Simulation summary

Within hybrid DFT (HSE06), the In–S complex (In(Hf)–S(O)) in monoclinic hafnia (ground-state configuration in each charge state) (remark: not checked against measurements) is found to have a relaxation volume for q = +1, E_F at the VBM of 9.5 Å^3, a V_rel (q = +1, E_F = CBM) of 9.5 Å^3, a slope of defect formation energy vs. (001) biaxial tensile strain, charge state +1, Fermi level at VBM of -217 meV/% and a ∂E_form/∂ε for [100] uniaxial loading with free lateral relaxation, tensile strain positive, charge +1, Fermi energy at the VBM of -52 meV/%.

Within r²SCAN+rVV10, an isolated S adatom on single-layer WS2 is found to have a shortest interatomic distance to S at the equilibrium adsorption site (lowest in energy) of 1.93 Å, a height above the topmost atom of the clean surface at the most stable adsorption site of 1.88 Å, a net atomic charge from Bader analysis at the most stable site of -0.15 e and an abs(μ_spin) on the adatom (Hirshfeld, lowest site) of 0.00 Bohr magnetons.

Within PBEsol ΔSCF on HSE06 geometries, an O atom (bonded to 1 H at 0.98 Å, 1 Ga at 1.87 Å, 1 Zn at 2.22 Å and 1 In at 2.30 Å; bonded to the added H; 2.3 Å into the amorphous InGaZn4O7 from the interface) at a Zn vacancy with added H (charge +2; spin moment 1 μB; 2.5 Å into the amorphous InGaZn4O7 from the interface) in a stack of amorphous HfO2 on an amorphous InGaZn4O7 substrate (remark: atoms' shifts narrowly missed their lab check; one small model of the interface; includes a wider rearrangement of the stack; atoms move off their sites; the passivant doesn't stay bonded at the defect) is found to have an O 1s initial-state shift referenced to the same atom without the defect of 0.77 eV and an O 1s ΔBE, final-state part (with defect minus without, same atom) of 0.70 eV.

Within B3LYP-D4/C-PCM, the first transition state in the aqueous cleavage of the Nb-N bond of NbO(OH)2-NHNbO(OH)2 (a cluster model of the oxidised surface of a nitride of Nb) by HF2⁻ (3 further explicit waters, etchant at 1 mol/L, a path on which the metal first binds the new group; at this point: Nb-F forms) is found to have a modulus of the imaginary frequency ω_i of 122 cm⁻¹ and an entering group–reaction centre–leaving group angle of 85 deg.

thermally driven ALD of Ni on Ni(111) with nickel 2,4-pentanedionate, Ni(C5H7O2)2, followed by CH3CH2OH (doses: 10 Pa for 2 s then 100 Pa for 10 s, with 5 s purges, acac: acetylacetonate) was studied in a mean-field microkinetic model on optB88-vdW//rev-vdW-DF2 (worse than guessing on published processes) (remark: this model missed its lab check; the model has no sink for the precursor's carbon, so any that stays limits growth; no growth of Ni, with solid C favoured; that may be false, as this functional puts deposition too far uphill), where its net per-cycle Ni growth at 100 °C equals 0.00 atoms/nm², its net per-cycle Ni growth at 200 °C equals 0.00 atoms/nm², its net per-cycle Ni growth at 300 °C equals 0.00 atoms/nm² and its net per-cycle Ni growth at 400 °C equals 0.011 atoms/nm².

Within LAK on r²SCAN geometries, an O atom (bonded to 2 In and 1 Ga; 2.89 Å from the defect) at an O vacancy holding one H (charge -1; as H on metal; the missing O was bonded to 1 In and 2 Ga; nearest metals Ga at 1.8 Å, In at 2.4 Å, Ga at 2.8 Å, In at 3.4 Å and Ga at 3.5 Å) in amorphous In-Ga-Zn oxide (In:Ga:Zn = 3:2:1) (remark: such values missed their lab check; a learned potential made the glass; it may ionize in a larger cell; metals trap two of the electrons, and in HSE06 such forms are almost never as stable as charge +1) is found to have a ¹⁷O quadrupole coupling constant (C_Q) of 5.36 MHz.

One impact of a neutral 15 eV Ar atom on p(2×2)-reconstructed Si(100) (initially bare, buckled dimers) after an uptake of 10.2 Cl atoms nm⁻² (θ_i = 0°, aim point 0.1 Å off the centre of the largest gap between the top atoms, impact parameters 0.29 Å to Cl (1.1 Å below the top) and 0.60 Å to Si (3.0 Å below the top), T = 0 K) was studied in DFT (r2SCAN) (remark: not checked against measurements; one trajectory, not a mean), where its net impact-induced energy change after slab relaxation, counting departed species at rest and taking the unimpacted slab plus free projectile as zero equals 2.65 eV.

Within hybrid DFT (HSE06), Mn on Sr's site in cubic SrTiO3 [Pm-3m] (with the pure elements as reservoirs) (remark: a hybrid suits this metal reservoir poorly; not checked against measurements) is found to have a formation energy for E_F in the middle of the band gap of 2.99 eV, a most stable charge state with the Fermi level at midgap of 1 e, a defect formation energy at the valence band maximum (q = +3) of -0.06 eV, a defect formation energy at the valence band maximum (q = +2) of 0.32 eV, a defect formation energy at the valence band maximum (q = +1) of 1.33 eV and a defect formation energy at the valence band maximum (q = 0) of 3.16 eV.

Within ωB97X-D3(BJ), the prereaction complex for gas-phase formation of Sc(CH3O)3 and HCl from Sc(CH3O)2Cl and CH3OH by protonolysis (calculated as a singlet) is found to have a distance between the H and Cl atoms that become bonded in the reaction of 2.69 Å and a bond order (Mayer) of the H–Cl bond formed on going from reactants to products of 0.03.

Y on Al's site next to Zn on Al's site in alpha-Al2O3 [R-3c] (charge +1, spin 1, about C1 symmetry, nucleus: Y with 8 O at 2.07 to 3.03 Å, part of the defect, 3.09 Å from the atom with the most spin) was studied in DD-PBE0 on HSE06 geometries, where its Voronoi spin population of the atom equals 0.007 electrons.

The reaction Cr(acac)* + F* + Sn(acac)2(g) → Cr(acac)2* + SnF(acac)(g) at a top Cr atom (originally bonded to 5 F) on (01-12) CrF3 at the fivefold site (1.27 nm² slab cell) was studied in HSE06-D3(BJ)//r²SCAN+rVV10 (remark: not checked against measurements; a state may be metastable; crowded by its periodic images), where its reaction energy for uptake of the ligand equals -0.50 eV.

Within CCSD(T) with a fixed core hole on r²SCAN+rVV10 geometries, an N atom (bonded to 2 H and C) of gaseous tert-butylamine (tBuNH2) (isolated molecule) is found to have a N 1s chemical shift referenced to the nitrogen atom bonded to 3 H in the free NH3 molecule of -0.88 eV.

the reaction CH3CH2OH* + Cl* → CH3CH2O* + HCl* on Mo(110) precovered with 8.0 Cl per nm² (1.12 nm² cell) was studied in optB88-vdW//rev-vdW-DF2 (remark: the same calculation in rev-vdW-DF2 missed its lab check on clean surfaces' barriers; the layer rearranges into a higher form than its reference, and a lower one may exist; the barrier may be too high, as the path starts above the reactants' lowest state), where its activation barrier with respect to the separately adsorbed reactants equals 1.41 eV.

the gas-phase dissociative ionization e⁻ + YH(NMe2)2 → Y(NMe2)2⁺ + H + 2 e⁻ was studied in CCSD(T)//ωB97X-D3(BJ) (remark: not checked against measurements), where its E_th (thermochemical, 0 K) equals 8.27 eV.

polar orthorhombic Hf0.5Zr0.5O2 (space group Pca2_1) with 9.38% of the cations replaced by La and 9.38% by V (mechanically free, single Hf13Zr13La3V3O64 SQS, monodomain, long axis as 1, polarization as 3, sign of P taken from the fluorite reference) was studied in r²SCAN+rVV10 (remark: not checked against measurements; the polar phase is strongly distorted), where its second-order elastic constant C44 equals 60 GPa, its second-order elastic constant C55 equals 27 GPa and its second-order elastic constant C66 equals 64 GPa.

Within DFT (r2SCAN), a Si dangling bond (backed by three C) with added SH near the interface of nitrided SiO2 on the polar faces of 4H-SiC (Si-face 4H-SiC(0001)/nitrided SiO2 interface 1, 0.7 Å on the 4H-SiC side) (remark: one site in one model; the site was built around H, so may be tight; a lower structure may be missing; its depth differs with its charge; not checked against measurements) is found to have a passivation reaction energy (negative if exothermic) exchanging atoms with orthorhombic S8 and H2 molecules (Fermi level at mid-gap of 4H-SiC) of -1.86 eV and a reaction energy for defect + H2S → passivated defect + 1/2 H2 (negative if exothermic), Fermi level at midgap of 4H-SiC of -1.58 eV.

Within LC-ωPBE-D3(BJ)/SMD//B3LYP-D4, the aqueous cleavage of the Si-H bond of Si(OSiH3)2(SiH3)-H (a cluster model of silicon's native oxide) by HF with H3O⁺ (1 M pre-complexed etchant, +3 explicit H2O, associative route) (remark: this method missed its lab check) is found to have a ΔG‡(25 °C, largest rise from reactants or any earlier minimum) of 90.7 kJ mol⁻¹ and a common logarithm of the transition-state theory (TST) rate per bond per second with 1 molar pre-associated etchant at 25 °C of -3.1.

Within DFT (r2SCAN), a freestanding (0001) thin film (t = 0.66 nm) of TaSi2 (tantalum disilicide) [#180] (3 atomic layers thick, [11-20] transport direction, T = 300 K) (remark: not checked against measurements) is found to have a ballistic conductance per unit width at E − E_F = -0.2 eV of 7.19 G₀/nm, a ballistic conductance per unit width at E − E_F = -0.1 eV of 7.25 G₀/nm, a ballistic conductance per unit width at E − E_F = +0.1 eV of 5.43 G₀/nm and a ballistic conductance per unit width at E − E_F = +0.2 eV of 5.14 G₀/nm.

Within rev-vdW-DF2 + harmonic transition-state theory, inward diffusion of N at the ferromagnetic Co(0001) surface (the most weakly bound atom of an adsorbed layer of 4.2 N atoms/nm² (2 per cell), with the others left on the surface, from its most stable site on the surface to that up to 2.15 Å deep) (remark: not checked against measurements; a lower route may have been missed) is found to have a decimal logarithm of the rate constant k in reciprocal seconds at 200 °C of -2.9, a decimal logarithm of the rate constant k in reciprocal seconds at 300 °C of -0.1 and a decimal logarithm of the rate constant k in reciprocal seconds at 400 °C of 1.8.

An O atom (neighbours Zn at 1.90 Å (which has 4 O), Zn at 2.06 Å (4 O), In at 2.15 Å (3 O), In at 2.42 Å (6 O); 2.44 Å from the defect) at an O vacancy with one H 3.5 Å away (charge -1; as H on metal; the missing O was bonded to 1 In and 3 Zn; the metals nearest to the vacant site are In at 1.6 Å, Zn at 1.9 Å, Zn at 2.6 Å, Zn at 2.6 Å and Zn at 3.0 Å) in a-In-Zn-O (cation ratio In:Zn = 1:5) was studied in LAK on r²SCAN geometries (remark: such values missed their lab check; a learned potential made the glass; metals trap two of the electrons, and in HSE06 such forms are almost never as stable as charge +1; includes a lasting rearrangement of the glass), where its ¹⁷O quadrupole coupling constant (C_Q) equals 2.11 MHz and its asymmetry η_Q of the quadrupole coupling tensor equals 0.48.

Within HSE06 ΔSCF on r²SCAN+rVV10 geometries, an O atom (in C9H17N2O3Zr; bonded to O and C; accepting an H bond from O) of the adsorbed product of the step O-Zr(C5H5)(NMe2)2* + O3 → O-Zr(C5H5)(NMe2)(NMeCH2-OOOH)* (earlier: ZrCp(NMe2)3 binds at O-H and loses NMe2 as HNMe2) on α-cristobalite SiO2(101) with 4.9 single silanols per nm² (coverage 0.61 per nm²) (remark: its lab check passed, but had no case like this; the product may have lower forms; less sure, as electrons probably drifted into a level that the hole pulls down) is found to have an O 1s binding energy (referenced to the vacuum level of the adsorbate-free surface, calibrated to one measured line) of 539.29 eV and a XPS chemical shift of O 1s from the substrate component of 1.34 eV.

a Ga dangling bond with three N back-bonds plus an added F atom near the interface between Si3N4 and the polar faces of Al0.25Ga0.75N (in Al0.25Ga0.75N, 0.6 Å from the metal-polar Al0.25Ga0.75N(0001)/Si3N4 interface (no. 1)) was studied in hybrid DFT (HSE06) (remark: one site in one model; the site was built around H, so may be tight; a lower structure may be missing; the passivant also bonds to other atoms; not checked against measurements), where its defect passivation energy with a reservoir of F2 molecules and a mid-gap Fermi level in Al0.25Ga0.75N (negative for an exothermic reaction) equals -4.33 eV and its defect passivation reaction energy from HF evolving 1/2 H2, exothermic negative, E_F at midgap of Al0.25Ga0.75N equals -1.43 eV.

An H atom (neighbours Zn at 1.62 Å (which has 3 O), Zn at 1.73 Å (3 O); nearest O at 2.55 and 2.76 Å) at an O vacancy holding one H (charge 0; as H on metal; the missing O was bonded to 4 Zn; nearest metals Zn at 1.8 Å, Zn at 1.9 Å, Zn at 2.1 Å, Zn at 2.4 Å and Zn at 3.6 Å) in a-Ga-Zn-O (cation ratio Ga:Zn = 1:5) was studied in DFT (r2SCAN) (remark: a learned potential made the glass; this form is never the stable one in HSE06), where its l = 0 component of the spin population in the atom's PAW augmentation sphere equals 0.001 electrons.

Within HSE06 on r²SCAN geometries, an O atom (bonded to 2 Ga and 1 Zn at 1.83 to 1.88 Å) in amorphous Ga-Zn oxide (Ga:Zn = 5:1) (defect-free, quenched sample 8) (remark: such values missed their lab check; a learned potential made the glass) is found to have a ¹⁷O quadrupole coupling constant (C_Q) of 4.94 MHz.

Interstitial Ir in α-gallium nitride (charge -1, atom: N with 3 Ga at 1.85 to 1.95 Å and 1 Ir at 2.10 Å, 2.1 Å from the defect) was studied in r²SCAN ΔSCF (remark: such values missed their lab check), where its N 1s binding energy shift with respect to the pristine bulk equals -1.43 eV, its initial-state N 1s binding-energy shift with respect to the pristine crystal equals -1.20 eV and its final-state relaxation contribution to the N 1s BE shift from the perfect-lattice value equals -0.23 eV.

An O atom (bonded to 3 Ga; 2.85 Å from the defect) at an O vacancy holding one H (charge +1; as H on metal; the missing O was bonded to 2 Ga and 1 Zn; nearest metals Ga at 1.6 Å, Ga at 2.0 Å, Zn at 2.5 Å, Zn at 3.1 Å and Zn at 3.3 Å) in amorphous Ga-Zn oxide (Ga:Zn = 1:1) was studied in DFT (r2SCAN) (remark: such values missed their lab check; a learned potential made the glass), where its ¹⁷O quadrupole coupling constant (C_Q) equals 6.14 MHz and its asymmetry η_Q of the quadrupole coupling tensor equals 0.22.

interstitial O near the a-HfO2/a-SiO2 interface (a-HfO2, 1.3 Å from interface 1, bonding 3 Hf (charge +1) / 1 Hf + 1 Si (charge -2)) was studied in HISS (remark: one site in one model; a metastable level in HSE06; includes a wider rearrangement of the stack; the defect moves or rebonds away from this site; not converged with the cell's size; its depth differs with its charge; the same calculation in HSE06 missed its lab check), where its E_t − E_v (0/-1), a-HfO2 equals 2.71 eV.

An In atom (bonded to 5 O; 2.94 Å from the defect) at interstitial H (charge -1; as a hydroxyl; nearest metals In at 2.4 Å, In at 2.5 Å, In at 2.7 Å, In at 2.9 Å and In at 2.9 Å) in amorphous In2O3 was studied in HSE06 on r²SCAN geometries (remark: such values missed their lab check, which had only other elements; a learned potential made the glass; it may ionize in a larger cell; metals trap two of the electrons, and in HSE06 such forms are almost never as stable as charge +1; includes a lasting rearrangement of the glass), where its ¹¹⁵In C_Q equals 281 MHz.

Within HISS, the Cl–F complex (Cl(C)–F(i)) in 4H-silicon carbide (at the k site of C, total magnetic moment 0 μ_B for q = +2 and 1 μ_B for q = +1) is found to have a generalised configuration coordinate offset ΔQ between the +2 and +1 charge states of 1.63 amu^½ Å and a ΔR_max between charge states +2 and +1 of 0.26 Å.

An O atom (neighbours Ga at 1.91 Å (which has 5 O), In at 2.07 Å (5 O), In at 2.17 Å (5 O); 2.17 Å from the defect) at an O vacancy (charge 0; the missing O was bonded to 3 In and 1 Ga; nearest metals In at 1.8 Å, In at 2.0 Å, Ga at 2.1 Å, In at 2.7 Å and Ga at 3.7 Å) in a-In-Ga-O (cation ratio In:Ga = 3:1) was studied in r²SCAN with half a core hole (remark: such values missed their lab check; a learned potential made the glass; it may ionize in a larger cell), where its E_onset(with defect) − E_onset(without defect) for the same atom's O K-edge absorption equals -0.29 eV and its O K-edge NEXAFS centroid shift referenced to the same atom without the defect equals -0.45 eV.

Ir in place of one Ti atom 0.6 Å below the Si/Ti-terminated C54-TiSi2(131) surface (axes a < b < c) was studied in rev-vdW-DF2 (remark: this method missed its lab check on pure metals), where its energy to replace one titanium atom with iridium using the elemental solids as reservoirs equals -0.20 eV and its energy of the impurity at this site relative to the same kind of site 4.6 Å deep (negative means more stable here) equals -0.73 eV.

Within DFT (r2SCAN), interstitial Mg in Ta2N [P-31m] is found to have a partial charge on magnesium from Bader analysis of 1.37 e, a local magnetic moment on Mg of 0 Bohr magnetons, a V_rel of 16.2 Å^3, a d_min(Mg-N) of 2.22 Å and a d_min(Mg-Ta) of 2.38 Å.